Simulation summary

Within SevenNet-l3i5+D3(BJ) (machine-learned potential), CuAu-ordered GaAlN2 [P-4m2] is found to have an E_form of -1.07 eV per atom.
tetragonal Li2ClI [P4mm, #99] was studied in MACE-MPA-0+D3(BJ) (machine-learned potential), where its E_form equals -1.70 eV per atom.
Within PBE, tetragonal Li6O2ClBr [P4/mmm, #123] is found to have an E_form of -1.79 eV per atom.
Cd3HgZnTe5 [Cm] was studied in MACE-MPA-0 (machine-learned potential), where its E_form equals -0.43 eV per atom.
In5P2As3 [Cm] was studied in PET-OMat-S (machine-learned potential), where its E_form equals -0.23 eV per atom.
When AgSbTe2 (Fm-3m) is measured, the formation enthalpy is -44.5 kJ/mol (298 K, EMF). L10 AgSbTe2 was studied in r2SCAN+rVV10 (remark: doubtful: it includes the strain energy of another functional's geometry), where its E_form equals -0.04 eV per atom.
orthorhombic Li3BiO4 [Pmn2_1, #31] was studied in RPBE, where its E_form equals -1.41 eV per atom.
Within PBE, trigonal SrCd2Sb2 [P-3m1, #164] is found to have an E_form of -0.51 eV per atom.
Within PBE, hexagonal HfNb5N6 [P-6m2, #187] (remark: doubtful: it includes the strain energy of another functional's geometry) is found to have an E_form of -1.21 eV per atom.
ScYN2 [P4/mmm] was studied in r²SCAN, where its E_form equals -2.03 eV per atom.
monoclinic Ge2Sb2SeTe4 [Cm, #8] was studied in r²SCAN, where its E_form equals -0.06 eV per atom.
tetragonal HfGeN2 [P4/mmm, #123] was studied in MACE-MPA-0 (machine-learned potential), where its E_form equals -0.51 eV per atom.
CaFe2GeO6 [C2] was studied in PBE+U, where its E_form equals -2.22 eV per atom.
In the lab, LiNbO3 (R3c) shows a formation enthalpy of -1338 kJ/mol, or -2.774 eV/atom. Within PBE, rhombohedral LiNbO3 [R3, #146] (ordering with R3 symmetry, 43% of pairs unlike) (remark: doubtful: it includes the strain energy of another functional's geometry) is found to have an E_form of -2.47 eV per atom.
Within optB88-vdW, rhombohedral LaBiAl2O6 [R32, #155] is found to have an E_form of -3.04 eV per atom.
monoclinic GaAlNSb [Cm, #8] was studied in PBE, where its E_form equals -0.29 eV per atom.
trigonal Ta3Nb3C2P4 [P-3m1, #164] was studied in PBEsol, where its E_form equals -0.54 eV per atom.
orthorhombic Pb2Zn2SeTe3 [Pmmm, #47] was studied in MACE-MPA-0 (machine-learned potential), where its E_form equals -0.25 eV per atom.
Within r2SCAN+rVV10, trigonal Mn2AsCl [P3m1, #156] (remark: not the ground state; doubtful: it includes the strain energy of another functional's geometry) is found to have an E_form of -0.46 eV per atom.
trigonal Cd6SeTe5 [P-3m1, #164] was studied in PET-MAD-S 1.6 (machine-learned potential), where its E_form equals -0.45 eV per atom.
tetragonal Rb2Na2PBr [P4mm, #99] was studied in PBEsol (remark: doubtful: it includes the strain energy of another functional's geometry), where its E_form equals -0.76 eV per atom.
Within PBEsol, Ge2N2O [Cmc21] (remark: doubtful) is found to have an E_form of -0.67 eV per atom.
Y3NbO7 [Cmmm] was studied in MS2 (remark: doubtful: it includes the strain energy of another functional's geometry), where its E_form equals -3.43 eV per atom.
tetragonal YFe2Si2 [I4/mmm, #139] was studied in PET-OMat-S (machine-learned potential), where its E_form equals -0.68 eV per atom.
Within SevenNet-0 (machine-learned potential), tetragonal NbCo2Pt [P4/mmm, #123] is found to have an E_form of -0.33 eV per atom.
Within PBEsol, Pb2BiTaO6 [Amm2] is found to have an E_form of -1.69 eV per atom.
Within PBE, rhombohedral Mg4CdO5 [R-3m, #166] is found to have an E_form of -2.31 eV per atom.
Within PBE+SOC, cubic Sn3SiC4 [P-43m, #215] (remark: doubtful: it includes the strain energy of another functional's geometry) is found to have an E_form of 0.57 eV per atom.
trigonal Ge2SbAlTe5 [P3m1, #156] was studied in r²SCAN (remark: doubtful: it includes the strain energy of another functional's geometry), where its E_form equals -0.14 eV per atom.
RhIrAl2 [P4/mmm] was studied in PBEsol, where its E_form equals -0.99 eV per atom.
monoclinic Sn2Si4C5Ge [Cm, #8] was studied in r²SCAN, where its E_form equals 0.23 eV per atom.
Sc6GaN7 [Immm] was studied in SevenNet-0+D3(BJ) (machine-learned potential), where its E_form equals -1.86 eV per atom.